[r²SCAN] Cd2 O1 Zr4 (40-3) surface [C2/m]: surface energy per unit area = 1.51 J/m^2
[r²SCAN] Ca5 F22 Zr3 (001) surface [P21212]: surface energy per unit area = 0.46 J/m^2
[r²SCAN] Nb4N5 [I4/m], dilute Po solute: solution energy of Po on the Nb site = 5.62 eV, E_sol(Po_Nb) at the solubility limit = 5.62 eV, ΔV per Po-for-Nb substitution = 10.8 Å^3, Eb(Po_Nb–vacancy) = 1.24 eV
[HSE06] hausmannite (Mn3O4): theoretical VBM–CBM gap = 2.93 eV
[r²SCAN] C40 TaSi2 [P6422], dilute solid solution of gold: solution energy of Au relative to its pure element = 1.33 eV, Au solution enthalpy at saturation = 1.33 eV, misfit volume of Au = 7.5 Å^3, binding energy between a vacancy and a solute Au atom = 0.06 eV
[r²SCAN+rVV10] P1 Rb3 S4 (210) surface [Pnma]: surface energy per unit area = 0.35 J/m^2
[HSE06+D3] O24 Pb23 Sn1 [Amm2]: net magnetic moment μ = 0.00 μB/atom
[r²SCAN] Al3 N4 Y1 [Cm]: ΔEf = -1.44 eV per atom
[r²SCAN, against HSE06's band edges] Al2 O9 Y4 [P21/c], point defect Cr(Al): donor ionization energy = 2.57 eV, acceptor ionization energy ΔEA from the valence band edge = 4.46 eV, depth of the deepest CTL from the closest band edge = 2.57 eV, defect-related photoluminescence (PL) peak energy = 1.92 eV, classical barrier for nonradiative carrier capture = 0.59 eV
[r²SCAN] N24 Pd1 V47 [Cm]: modulus of elasticity in shear = 145 GPa, Young's modulus = 372 GPa
[r²SCAN+rVV10] ordered CdTe0.75Se0.25 [P-43m]: net magnetic moment μ = 0.00 μB/atom
[r²SCAN] Ti3W [P21/m], (10-2) surface: surface energy per unit area = 2.00 J/m^2